According to HSE06@PBE, KNaH₄N₂ [#6] (3 GPa) has a calculated smallest direct gap of 3.805 eV.